DFT results

r²SCAN predicts that the (100) surface of AgO4I (I-42m) (10.4 Å film) (remark: doubtful: it includes the strain energy of another functional's geometry) has an E_surf of 0.2 J/m^2.
GGA-PBEsol predicts that a (100)-oriented PNbS₄ surface (I4̄, tetragonal) (5.6 Å film) (remark: doubtful: the cells may differ in a second way, such as a distortion that only some of them made, so their differences needn't come from the stated change) has an E_surf of 0.2 J/m^2.
r2SCAN+rVV10 predicts that a (001)-oriented MoW₂Si₆ surface (C222, orthorhombic) (19.8 Å film) (remark: doubtful: it includes the strain energy of another functional's geometry) has an E_surf of 2.4 J/m^2.
r²SCAN predicts that a (010)-oriented Sc₂Se₃ surface (Pnma, orthorhombic) (7.6 Å film) (remark: doubtful: it includes the strain energy of another functional's geometry) has an E_surf of 0.3 J/m^2.
PET-OMat-S (machine-learned potential) gives a (112̄0)-oriented AlGaIn₂N₄ surface (P3m1, trigonal) (5.1 Å film) an E_surf of 1.4 J/m^2.
PBE+D3 gives a (112̄0)-oriented SnSe₂ surface (P6₂22, hexagonal) (10.0 Å film) (remark: doubtful: it includes the strain energy of another functional's geometry) an E_surf of 0.3 J/m^2.
GGA-PBEsol gives a (100)-oriented ordered ZnS₀.₆Te₀.₄ surface (C2, monoclinic) (4.5 Å film) an E_surf of 0.6 J/m^2.
GGA-PBEsol gives a (110)-oriented B2 AlRu surface (16.8 Å film) an E_surf of 2.6 J/m^2.
GGA-PBEsol predicts that a (010)-oriented IrTiSi₂ surface (P2₁/m, monoclinic) (8.0 Å film) has an E_surf of 1.6 J/m^2.
PET-OMat-S (machine-learned potential) predicts that the (110) surface of ScZrGa2 (Pmmm) (9.6 Å film) has an E_surf of 1.2 J/m^2.
GGA-PBEsol gives a (001)-oriented MnLaSi₂ surface (Cmcm, orthorhombic) (6.0 Å film) an E_surf of 1.5 J/m^2.
GGA-PBEsol gives a (101)-oriented Ni₂B surface (I4/mcm, tetragonal) (4.8 Å film) an E_surf of 2.6 J/m^2.
PET-OMat-S (machine-learned potential) gives a (110)-oriented HfTi₂CN₂ surface (I4/mmm, tetragonal) (4.4 Å film) an E_surf of 1.3 J/m^2.
GGA-PBEsol gives a (100)-oriented Ni₂La₃B₂N₃ surface (I4/mmm, tetragonal) (7.4 Å film) an E_surf of 1.6 J/m^2.
MACE-MPA-0 (machine-learned potential) predicts that a (100)-oriented ferroelectric orthorhombic ZrO₂ surface (13.3 Å film) (remark: doubtful) has an E_surf of 1.0 J/m^2. In the lab, ZrO2 (monoclinic, P21/c) shows a mean surface energy of 3.4 J/m² (surface enthalpy, anhydrous surface, averaged over facets, calorimetry on nanoparticles).
LDA gives the (11-20) surface of In4NP2As (R3m) (10.2 Å film) (remark: doubtful: it includes the strain energy of another functional's geometry) an E_surf of 0.6 J/m^2.